First-principles data

## hydroxylated wurtzite ZnO(0001) (5.6 bridging OH/nm²), surface Zn atom (bonded to 4 O; 1.3 Å below the adsorbate-free surface's top heavy atom; one of 2 alike) beside the adsorbed product of the step OH* + H2S → SH* + H2O, adsorption density 0.92 nm⁻²
r2SCAN ΔSCF on r2SCAN+rVV10 geometries results
remark: its lab check passed, but had no case like this; the slab has an unscreened polarization field; the slab's own field lowers the top's lines by roughly 0.2 eV against the substrate's; the product may have lower forms
core-level Zn 2p3/2 binding-energy shift (relative to the substrate's own line): 0.63 eV
initial-state part of the Zn 2p3/2 shift (relative to the substrate's own line): 0.43 eV